Simulation summary

isolated Cs atom on a suspended pristine 1T-HfSe2 monolayer, adsorption site, 48-atom periodic sheet by r2SCAN+rVV10 (remark: the spin state depends on the k-mesh) -> highest occupied eigenvalue aligned to the electrostatic vacuum potential on the atom's side -3.68 eV, E_LUMO − E_vac (atom side) -3.61 eV
Cu adatom on free-standing 1H-MoS2 monolayer with a θ = 21.8° 5-7 tilt GB featuring S-S bonds, adsorption site, 120-atom periodic sheet by HSE06+rVV10 on r2SCAN+rVV10 geometries (remark: the cell has a second, opposite boundary) -> highest occupied eigenvalue aligned to the electrostatic vacuum potential on the atom's side -5.80 eV, E_LUMO − E_vac (atom side) -5.41 eV
lone bismuth (Bi) atom on free-standing monolayer h-BN with a six-atom vacancy cluster forming one ring, adsorption site, 66-atom periodic sheet by r2SCAN+rVV10 -> highest occupied eigenvalue aligned to the electrostatic vacuum potential on the atom's side -5.03 eV, E_LUMO − E_vac (atom side) -3.57 eV
one Cr atom on free-standing monolayer 1H-MoS2 with one S vacancy in the upper face, where it lands from above, in a periodic sheet of 80 atoms by HSE06+rVV10 on r2SCAN+rVV10 geometries -> highest occupied eigenvalue aligned to the electrostatic vacuum potential on the atom's side -5.72 eV, E_LUMO − E_vac (atom side) -4.59 eV
lone potassium atom on a free-standing one-layer 1T-HfS2 membrane with two S vacancies, one in each face and as near each other as possible, adsorption site, 46-atom periodic sheet by HSE06+rVV10 on r2SCAN+rVV10 geometries -> highest occupied eigenvalue aligned to the electrostatic vacuum potential on the atom's side -4.08 eV, E_LUMO − E_vac (atom side) -3.79 eV
one W atom on free-standing monolayer 1H-WSe2 with a vacancy of one W and three of its Se neighbours (cut from the upper face), at its adsorption site for approach from above, sheet supercell of 77 atoms by HSE06+rVV10 on r2SCAN+rVV10 geometries -> highest occupied eigenvalue aligned to the electrostatic vacuum potential on the atom's side -5.37 eV, E_LUMO − E_vac (atom side) -4.42 eV
lone gold atom on a free-standing one-layer 1T-HfS2 membrane with two S vacancies, one in each face and as near each other as possible, adsorption site, 46-atom periodic sheet by r2SCAN+rVV10 -> highest occupied eigenvalue aligned to the electrostatic vacuum potential on the atom's side -4.97 eV, E_LUMO − E_vac (atom side) -4.86 eV
isolated Ag atom on a suspended pristine 1T-SnS2 monolayer, adsorption site, 48-atom periodic sheet by r2SCAN+rVV10 (remark: the spin state depends on the k-mesh) -> highest occupied eigenvalue aligned to the electrostatic vacuum potential on the atom's side -5.04 eV, E_LUMO − E_vac (atom side) -4.92 eV
lone iron atom on a free-standing one-layer 1T-HfS2 membrane with two S vacancies, one in each face and as near each other as possible, adsorption site, 46-atom periodic sheet by HSE06+rVV10 on r2SCAN+rVV10 geometries -> highest occupied eigenvalue aligned to the electrostatic vacuum potential on the atom's side -5.02 eV, E_LUMO − E_vac (atom side) -4.75 eV
one Mn atom on a substrate-free InSe single layer with an isolated Se vacancy in the uppermost Se plane, at its adsorption site for approach from above, sheet supercell of 63 atoms by r2SCAN+rVV10 -> highest occupied eigenvalue aligned to the electrostatic vacuum potential on the atom's side -5.21 eV, E_LUMO − E_vac (atom side) -4.53 eV
Ca (single atom) / free-standing 1L h-BN with tetravacancy (1 B + 3 adjacent atoms missing), adsorption site, 68-atom periodic sheet by HSE06+rVV10 on r2SCAN+rVV10 geometries -> highest occupied eigenvalue aligned to the electrostatic vacuum potential on the atom's side -2.99 eV, E_LUMO − E_vac (atom side) -2.28 eV
lone copper atom on a free-standing one-layer 1T-HfSe2 membrane with two Se vacancies, one in each face and as near each other as possible, adsorption site, 46-atom periodic sheet by r2SCAN+rVV10 -> highest occupied eigenvalue aligned to the electrostatic vacuum potential on the atom's side -4.89 eV, E_LUMO − E_vac (atom side) -4.79 eV
one Ga atom on free-standing pristine monolayer 1H-MoS2, where it lands, in a periodic sheet of 81 atoms by r2SCAN+rVV10 (remark: the spin state depends on the k-mesh) -> highest occupied eigenvalue aligned to the electrostatic vacuum potential on the atom's side -4.17 eV, E_LUMO − E_vac (atom side) -4.09 eV
free-standing monolayer 1H-MoS2 at 4% biaxial tension with two S vacancies, one in each face and as close as possible, plus one adsorbed Ti atom, adsorption site, 79-atom periodic sheet by r2SCAN+rVV10 -> highest occupied eigenvalue aligned to the electrostatic vacuum potential on the atom's side -5.58 eV, E_LUMO − E_vac (atom side) -4.78 eV
lone Sb adatom on a suspended h-BN sheet, one layer thick, with one SW defect, at its adsorption site for approach from above, sheet supercell of 72 atoms by HSE06+rVV10 on r2SCAN+rVV10 geometries (remark: the atom heals the defect) -> highest occupied eigenvalue aligned to the electrostatic vacuum potential on the atom's side -4.38 eV, E_LUMO − E_vac (atom side) -3.15 eV
one Bi atom on a substrate-free GaSe single layer with an isolated Se vacancy in the uppermost Se plane, at its adsorption site for approach from above, sheet supercell of 63 atoms by r2SCAN+rVV10 -> highest occupied eigenvalue aligned to the electrostatic vacuum potential on the atom's side -5.71 eV, E_LUMO − E_vac (atom side) -5.20 eV
isolated W atom on a suspended pristine 1T-PtS2 monolayer, adsorption site, 48-atom periodic sheet by HSE06+rVV10 on r2SCAN+rVV10 geometries -> highest occupied eigenvalue aligned to the electrostatic vacuum potential on the atom's side -5.61 eV, E_LUMO − E_vac (atom side) -4.84 eV
one Nb atom on a substrate-free GaS single layer with an isolated S vacancy in the uppermost S plane, at its adsorption site for approach from above, sheet supercell of 63 atoms by HSE06+rVV10 on r2SCAN+rVV10 geometries -> highest occupied eigenvalue aligned to the electrostatic vacuum potential on the atom's side -5.69 eV, E_LUMO − E_vac (atom side) -3.69 eV
free-standing monolayer 1H-MoS2 at 6% biaxial tension with two S vacancies, one in each face and as close as possible, plus one adsorbed Pt atom, adsorption site, 79-atom periodic sheet by r2SCAN+rVV10 (remark: the spin state depends on the k-mesh) -> highest occupied eigenvalue aligned to the electrostatic vacuum potential on the atom's side -5.85 eV, E_LUMO − E_vac (atom side) -5.63 eV
lone iridium atom on a free-standing one-layer 1T-HfSe2 membrane with two Se vacancies, one in each face and as near each other as possible, adsorption site, 46-atom periodic sheet by HSE06+rVV10 on r2SCAN+rVV10 geometries (remark: the spin state depends on the k-mesh) -> highest occupied eigenvalue aligned to the electrostatic vacuum potential on the atom's side -4.95 eV, E_LUMO − E_vac (atom side) -4.62 eV
lone chromium atom on a free-standing one-layer 1T-HfS2 membrane with one missing S atom in the top face, at its adsorption site for approach from above, sheet supercell of 47 atoms by r2SCAN+rVV10 -> highest occupied eigenvalue aligned to the electrostatic vacuum potential on the atom's side -4.88 eV, E_LUMO − E_vac (atom side) -4.78 eV
Al single atom + V_S(top) + V_S(bottom), same column, in free-standing 1H-MoS2 monolayer, adsorption site, 79-atom periodic sheet by HSE06+rVV10 on r2SCAN+rVV10 geometries -> highest occupied eigenvalue aligned to the electrostatic vacuum potential on the atom's side -6.00 eV, E_LUMO − E_vac (atom side) -4.67 eV
isolated Mn atom on a suspended pristine 1T-PtSe2 monolayer, adsorption site, 48-atom periodic sheet by r2SCAN+rVV10 -> highest occupied eigenvalue aligned to the electrostatic vacuum potential on the atom's side -4.82 eV, E_LUMO − E_vac (atom side) -4.38 eV
one V atom on freestanding single-layer h-BN with an isolated B monovacancy, adsorption site, 71-atom periodic sheet by HSE06+rVV10 on r2SCAN+rVV10 geometries -> highest occupied eigenvalue aligned to the electrostatic vacuum potential on the atom's side -5.21 eV, E_LUMO − E_vac (atom side) -2.37 eV